First-principles data

We ran rev-vdW-DF2 on the band of the O-H stretch of hydrogen-bonded OH bonded to Si (one mode per cell) on amorphous SiO2 with 2.1 OSiMe3 and 2.1 OH per nm² (1.5 nm² cell) (remark: one small patch, and a learned potential made the glass) and found that its avg. bond length (stretching bonds) is 0.984 Å.
When the band of the C-H stretch of CH3 bonded to N (the higher in wavenumber of 2 such; 2 modes per cell) at the reacting site after the step N-H* + SiMe3(NMe2) → N-SiMe2(NMe2)* + CH4 on (0001) face of beta-Si3N4 carrying 6.0 NH2 sites and 6.0 NH sites per nm² (1.5 nm² cell) is calculated with GGA-PBEsol (remark: the product may have lower forms), the avg. bond length (stretching bonds) is 1.110 Å.
When the band of the Si-Br stretch of Br bonded to Si (mixed with the motion of the slab's own bonds; 8 modes per cell) on Si(100)-(2×1), with one Br on each dimer atom (1.2 nm² cell) is calculated with rev-vdW-DF2, the avg. bond length (stretching bonds) is 2.239 Å.
When the band of the O-H stretch of hydrogen-bonded OH bonded to two Al (the highest in wavenumber of 4 such; one mode per cell) at the reacting site before the step O-H* + O-MoF5* → (O)2MoF4* + HF (earlier: MoF6 binds at O-H and loses F as HF) on hydroxylated α-Al2O3(0001), with 15.3 bridging OH per nm² (1.4 nm² cell) is calculated with r2SCAN+rVV10, the avg. bond length (stretching bonds) is 0.958 Å, the bond-parallel Cartesian force constant k∥ between the two bonded atoms is 50.3 eV/Å² and the hydrogen-bonded H···F separation is 1.98 Å.
We ran GGA-PBEsol on the band of the O-H stretch of hydrogen-bonded OH bonded to two Hf (the higher in wavenumber of 2 such; one mode per cell) at the reacting site after the step O-H* + HfCl4 → O-HfCl3* + HCl on hydroxylated monoclinic HfO2(001) (bridging OH density 7.6 nm⁻²) (1.1 nm² cell) (remark: the product may have lower forms) and found that its avg. bond length (stretching bonds) is 0.993 Å.
When the band of the symmetric C-H stretch of CH3 bonded to N (5 modes per cell) at the reacting site after the step N-H* + Hf(NMe2)4 → N-Hf(NMe2)3* + HNMe2 on NH2/H-terminated AlN(10-10) (one NH2 on each surface Al, one H on each surface N) (0.9 nm² cell) is calculated with r2SCAN+rVV10 (remark: the product may have lower forms), the avg. bond length (stretching bonds) is 1.104 Å.